Computed values

* benzene chromium tricarbonyl in P21/m, monoclinic, chromium monovacancy (VCr): HSE06 hybrid DFT trap level Et − Ev (0/−1) 1.33 eV, trap depth Ec − Et (0/−1) 2.85 eV, trap level Et − Ev (−1/−2) 3.61 eV, trap depth Ec − Et (−1/−2) 0.56 eV
* cubic perovskite barium zirconate, substitutional niobium impurity at the zirconium site (NbZr): DD-RSH-CAM trap level Et − Ev (+1/0) 4.45 eV, trap depth Ec − Et (+1/0) 1.37 eV, trap level Et − Ev (0/−1) 4.99 eV, trap depth Ec − Et (0/−1) 0.83 eV, trap level Et − Ev (−1/−2) 5.54 eV, trap depth Ec − Et (−1/−2) 0.28 eV
* AgCuAl2Te4 in I-42m, tetragonal, substitutional nitrogen impurity at the tellurium site (NTe): HSE06 hybrid DFT trap level Et − Ev (0/−1) 0.07 eV, trap depth Ec − Et (0/−1) 1.42 eV
* β-NaFeO2-type magnesium silicon nitride, nitrogen self-interstitial (N_{i}): r²SCAN with HSE06 band edges trap level Et − Ev (+2/+1) 0.91 eV, trap depth Ec − Et (+2/+1) 4.62 eV, trap level Et − Ev (+1/0) 1.56 eV, trap depth Ec − Et (+1/0) 3.97 eV, trap level Et − Ev (0/−1) 2.51 eV, trap depth Ec − Et (0/−1) 3.02 eV
* wurtzite cadmium telluride in P63mc, hexagonal, substitutional indium impurity at the cadmium site (InCd): HSE06 hybrid DFT trap level Et − Ev (+1/0) 1.60 eV, trap depth Ec − Et (+1/0) 0.01 eV; vs measured: CdTe (F-43m): defect level below the conduction band 14.08 meV, or 0.01408 eV (for In, donor, Cd site, photoluminescence), defect level below the conduction band 14.5 meV (for In, donor)
* C in Fd-3m, P on C's site next to interstitial H: r2SCAN meta-GGA (remark: P_C–H_i(+2) is lower with its parts further apart) trap level Et − Ev (+2/+1) -0.04 eV
* ordered Hf0.5Zr0.5O2 in Pc, monoclinic, defect pair of a substitutional magnesium impurity at the hafnium site and a substitutional yttrium impurity at the hafnium site (MgHf–YHf), chemically ordered alloy: PBE0 (remark: Mg_Hf–Y_Hf(-3) can rearrange into a lower defect; Mg_Hf–Y_Hf can rearrange into a lower defect) trap level Et − Ev (−1/−3) 2.02 eV
* Ag4HgGe2S7 in Cc, Al on Ge's site, site 4a at 0.35 0.33 0.78: r²SCAN with HSE06 band edges trap level Et − Ev (+1/0) 0.01 eV, trap depth Ec − Et (+1/0) 1.61 eV, trap level Et − Ev (0/−1) 0.09 eV, trap depth Ec − Et (0/−1) 1.53 eV
* GaVO4 in Cmcm, Si on Ga's site: HSE06 hybrid DFT (remark: further charges may be stable) trap level Et − Ev (+1/0) 3.71 eV, trap depth Ec − Et (+1/0) 1.06 eV
* SrAgP in #194, dysprosium dopant on a silver site: r²SCAN with HSE06 band edges (remark: further charges may be stable; 4f levels left out) trap level Et − Ev (+2/+1) 0.88 eV, trap depth Ec − Et (+2/+1) 0.01 eV, trap level Et − Ev (+1/0) 0.89 eV, trap depth Ec − Et (+1/0) 0.00 eV
* titanium pyroarsenate in C2/c, monoclinic, arsenic on the titanium site (AsTi): HSE06 hybrid DFT trap level Et − Ev (+1/−1) 3.31 eV, trap depth Ec − Et (+1/−1) 1.27 eV
* cubic lanthanum oxide in Ia-3, cubic, substitutional carbon impurity at the oxygen site (CO): DD-RSH-CAM trap level Et − Ev (−1/−2) 4.76 eV, trap depth Ec − Et (−1/−2) 1.46 eV
* HfO2 in Pca21, Sr on Hf's site next to interstitial H: r2SCAN meta-GGA (remark: the host may rearrange around Sr_Hf–H_i(+1)) trap level Et − Ev (+1/−1) 0.23 eV
* wurtzite indium antimonide, indium self-interstitial (In_{i}): DD-RSH-CAM (remark: further charges may be stable) trap level Et − Ev (+1/0) 0.45 eV, trap depth Ec − Et (+1/0) 0.00 eV
* Zn3P2S8 in P-4n2, tetragonal, interstitial hydrogen atom (H_{i}): HSE06 hybrid DFT trap level Et − Ev (+1/−1) 2.03 eV, trap depth Ec − Et (+1/−1) 1.43 eV
* wurtzite beryllium oxide in P63mc, hexagonal, defect pair of a substitutional lithium impurity at the beryllium site and an interstitial hydrogen atom (Li_{Be}–H_{i}): r2SCAN meta-GGA trap level Et − Ev (+1/0) -0.30 eV, trap level Et − Ev (0/−2) 5.48 eV